Calculated properties

Crystal  Space group  Case  Functional  Remark  Result
Bi2CoTi4  No. 140  (101) surface plane, 8.7 Å slab  HSEsol  -  average DOS within approximately ±0.2 eV of the Fermi level 0.532 states/eV per atom
CsHSe  P21/m  (100) surface, 9.5 Å film  LDA  -  CBM depth below vacuum 1.9 eV
In2Au8Ge  No. 71  (001) surface plane, 17.7 Å slab  TM  -  average DOS within approximately ±0.2 eV of the Fermi level 0.338 states/eV per atom
CuAl2Se4  I-42m  (101) surface, 19.1 Å film  SOGGA  -  average DOS within approximately ±0.2 eV of the Fermi level 0.581 states/eV per atom
CuNi2  No. 15  (110) surface plane, 10.7 Å slab  WC  -  average DOS within approximately ±0.2 eV of the Fermi level 1.546 states/eV per atom; near-E_F spin polarization -73.97 %; largest single-site spin moment (m_max) 0.613 Bohr magnetons
SnPb5S6  No. 12  (010) surface plane, 18.7 Å slab  CHGNet 0.3.0 (machine-learned potential)  -  specific surface energy 0.2 J m⁻²
Ag2Sr2TeSBr2  No. 74  -  PET-OMAD-S (machine-learned potential)  doubtful: the cell and its end members may not have kept one structure  enthalpy of mixing ΔH_mix from the P4/nmm end members SrAgTeBr and SrAgSBr 0.386 meV/atom
LaPd6Bi  P4/mmm  Si substituting for Bi, 1 in 4  optB88-vdW  doubtful: it includes the strain energy of another functional's geometry  ΔE_sub -0.5 eV
PdTiTe4  No. 164  Ni substituting for Pd, 1/4 substitution  rVV10  -  average DOS within approximately ±0.4 eV of the Fermi level 0.709 states/eV per atom
ordered Cd0.2Hg0.4Zn0.4S  No. 160  (11-20) surface plane, 6.0 Å slab  r²SCAN  -  CBM depth below vacuum 4.2 eV
VTe5  Cmcm  -  rVV10  -  volume per atom 32 Å3/atom
AlIn5PSb5  No. 1  Cd substituting for In (site 2 of 5), 1/20 substitution  PBEsol  -  computed E_gap (HOMO-LUMO) 0.000 eV
GaTi2Ge3  -  (010) slab, ≈11-Å-thick layer with the outermost Ti substituted by Nb, indices in the ordered crystal's lattice basis  PBEsol  -  mean nearest-neighbor separation 2.583 Å; out-of-plane distance between the outermost atoms 9.585 Å; distance from a substituent to the closest unsubstituted atom of the slab 2.554 Å
Pt3Ca4  No. 166  neutral native Pt interstitial, supercell of 28 atoms, under platinum-rich conditions  r²SCAN  -  formation enthalpy -1.2 eV
Ti2Pt3Zn  C2/m  -  PBEsol  -  ΔH_f -0.9 eV/atom
Zn3Mo  No. 221  neutral vacancy on the Zn sublattice, 32-atom supercell  SOGGA11  -  average DOS within approximately ±0.4 eV of the Fermi level 0.309 states/eV per atom